| Formula | Symmetry | Method | Calculated Kane energy parameter of the lowest vertical band-to-band transition [eV] |
|---|---|---|---|
| InSnO3F | Amm2 | r2SCAN+rVV10 | 0.52 |
| SnSbSF3 | P1 | r2SCAN meta-GGA | 0.21 |